{"compound": "VBrF", "space_group": "No. 12", "method": "r2SCAN+U+rVV10", "nearest neighbours (V–F) [Å]": 2.08, "nearest neighbours (V–Br) [Å]": 2.62}
{"compound": "AuIn3Sn2S8", "space_group": "R3m", "method": "r²SCAN", "nearest neighbours (Au–S) [Å]": 2.48, "nearest neighbours (Sn–S) [Å]": 2.55, "nearest neighbours (In–S) [Å]": 2.64}
{"compound": "La3Rh2(CN)2N", "space_group": "No. 139", "method": "r²SCAN", "nearest neighbours (C–N) [Å]": 1.36, "nearest neighbours (Rh–C) [Å]": 2.23, "nearest neighbours (La–N) [Å]": 2.53}
{"compound": "calcium metagermanate", "space_group": "No. 15", "method": "r²SCAN", "nearest neighbours (Ge–O) [Å]": 1.71, "nearest neighbours (Ca–O) [Å]": 2.28}
{"compound": "TaIr2Zn", "space_group": "No. 47", "method": "r²SCAN", "nearest neighbours (Ir–Zn) [Å]": 2.68, "nearest neighbours (Ta–Ir) [Å]": 2.73}
{"compound": "Y3SnS6", "space_group": "Cmc21", "method": "r²SCAN", "nearest neighbours (Sn–S) [Å]": 2.52, "nearest neighbours (Y–S) [Å]": 2.71}
{"compound": "2H-gadolinium(II) iodide", "method": "r2SCAN+rVV10", "nearest neighbours (Gd–I) [Å]": 3.13}
{"compound": "Ba4SrCa5", "space_group": "No. 123", "method": "r²SCAN", "nearest neighbours (Sr–Ca) [Å]": 4.01, "nearest neighbours (Ba–Ca) [Å]": 4.13}
{"compound": "LiUNbO6", "space_group": "P21/c", "method": "r²SCAN", "nearest neighbours (Nb–O) [Å]": 1.78, "nearest neighbours (U–O) [Å]": 1.82, "nearest neighbours (Li–O) [Å]": 1.95}
{"compound": "Rb3Tl2PaSe6", "space_group": "No. 12", "method": "r2SCAN+rVV10", "nearest neighbours (Pa–Se) [Å]": 2.79, "nearest neighbours (Tl–Se) [Å]": 3.02, "nearest neighbours (Rb–Se) [Å]": 3.36}
{"compound": "Cs3Y2US6", "space_group": "C2/m", "method": "r2SCAN+rVV10", "nearest neighbours (Y–S) [Å]": 2.78, "nearest neighbours (U–S) [Å]": 2.83, "nearest neighbours (Cs–S) [Å]": 3.44}
{"compound": "PdAsTe4", "space_group": "No. 10", "method": "r2SCAN+rVV10", "nearest neighbours (Pd–Te) [Å]": 2.70, "nearest neighbours (As–Te) [Å]": 2.80}
{"compound": "YAu8Al2", "space_group": "No. 12", "method": "r²SCAN", "nearest neighbours (Au–Al) [Å]": 2.64, "nearest neighbours (Y–Au) [Å]": 3.04}
{"compound": "CaAl12", "space_group": "No. 139", "method": "r²SCAN", "nearest neighbours (Al–Al) [Å]": 2.67, "nearest neighbours (Ca–Al) [Å]": 3.29}
{"compound": "YSc2AuN", "space_group": "P4/mmm", "method": "r²SCAN", "nearest neighbours (Sc–N) [Å]": 2.19, "nearest neighbours (Y–N) [Å]": 2.39, "nearest neighbours (Y–Au) [Å]": 3.10}
{"compound": "Ni2Pt", "space_group": "Pnma", "method": "r²SCAN", "nearest neighbours (Ni–Pt) [Å]": 2.53, "nearest neighbours (Ni–Ni) [Å]": 2.55}
{"compound": "CoNi3Zn", "space_group": "No. 11", "method": "r²SCAN", "nearest neighbours (Co–Ni) [Å]": 2.41, "nearest neighbours (Ni–Ni) [Å]": 2.44, "nearest neighbours (Ni–Zn) [Å]": 2.46}
{"compound": "Au5Cd8", "space_group": "I-43m", "method": "r²SCAN", "nearest neighbours (Au–Au) [Å]": 2.83, "nearest neighbours (Au–Cd) [Å]": 2.85}
{"compound": "K2SnSi3O9", "space_group": "No. 176", "method": "r²SCAN", "nearest neighbours (Si–O) [Å]": 1.60, "nearest neighbours (Sn–O) [Å]": 2.04, "nearest neighbours (K–O) [Å]": 2.78}
{"compound": "CePaSe2", "space_group": "R-3m", "method": "r²SCAN", "nearest neighbours (Pa–Se) [Å]": 2.93, "nearest neighbours (Ce–Se) [Å]": 2.99}
{"compound": "MnFe3B4", "space_group": "No. 25", "method": "r²SCAN", "nearest neighbours (B–B) [Å]": 1.78, "nearest neighbours (Fe–B) [Å]": 2.16, "nearest neighbours (Mn–B) [Å]": 2.16}
{"compound": "AlCrTaO6", "space_group": "No. 102", "method": "r2SCAN+U", "nearest neighbours (Al–O) [Å]": 1.90, "nearest neighbours (Cr–O) [Å]": 1.90, "nearest neighbours (Ta–O) [Å]": 1.95}
{"compound": "TiV8W3", "space_group": "No. 156", "method": "r²SCAN", "nearest neighbours (V–V) [Å]": 2.44, "nearest neighbours (V–W) [Å]": 2.84, "nearest neighbours (Ti–V) [Å]": 2.88}
{"compound": "Sc5Pd2", "space_group": "No. 72", "method": "r²SCAN", "nearest neighbours (Sc–Pd) [Å]": 2.61}
{"compound": "GaAl5", "space_group": "No. 65", "method": "r²SCAN", "nearest neighbours (Al–Al) [Å]": 2.80, "nearest neighbours (Ga–Al) [Å]": 2.83}
{"compound": "RbK4Cl5", "space_group": "No. 12", "method": "r2SCAN+rVV10", "nearest neighbours (K–Cl) [Å]": 3.10, "nearest neighbours (Rb–Cl) [Å]": 3.21}
{"compound": "Cs2HoTmSe4", "space_group": "No. 10", "method": "r2SCAN+rVV10", "nearest neighbours (Tm–Se) [Å]": 2.84, "nearest neighbours (Ho–Se) [Å]": 2.86, "nearest neighbours (Cs–Se) [Å]": 3.55}
{"compound": "Ca6Ag5Au", "space_group": "Cmmm", "method": "r²SCAN", "nearest neighbours (Ca–Au) [Å]": 3.13, "nearest neighbours (Ca–Ag) [Å]": 3.14}
{"compound": "Sr3Ni2PuO9", "space_group": "No. 164", "method": "r2SCAN+U", "nearest neighbours (Ni–O) [Å]": 1.96, "nearest neighbours (Pu–O) [Å]": 2.00, "nearest neighbours (Sr–O) [Å]": 2.56}
{"compound": "RuBr2Cl", "space_group": "Amm2", "method": "r2SCAN+rVV10", "nearest neighbours (Ru–Cl) [Å]": 2.37, "nearest neighbours (Ru–Br) [Å]": 2.48}
{"compound": "Ti2GeC", "space_group": "No. 166", "method": "r²SCAN", "nearest neighbours (Ti–C) [Å]": 2.12, "nearest neighbours (Ti–Ge) [Å]": 2.76}
{"compound": "Nb4InC2S", "space_group": "No. 187", "method": "r²SCAN", "nearest neighbours (Nb–C) [Å]": 2.18, "nearest neighbours (Nb–S) [Å]": 2.59, "nearest neighbours (Nb–In) [Å]": 3.05}